monoclinic hafnium(IV) oxide in P2$_1$/c, Y$_{Hf}$–F$_{O}$ pair, charge -1, spin 1/2, on the O site with 3 Hf at a mean 2.08 Å, about C1 symmetry, nucleus: Hf with 7 O at 2.04 to 2.24 Å, 3.53 Å from the atom with the most spin by PBEsol on HSE06 geometries (remark: hardly checked against measurements for such a metal; the orbital term is left out, and may be large; the isotropic part lacks core polarization) => isotropic ¹⁷⁷Hf hyperfine coupling a 11.5 MHz, axial ¹⁷⁷Hf hyperfine coupling b (A∥ = a + 2b) -0.37 MHz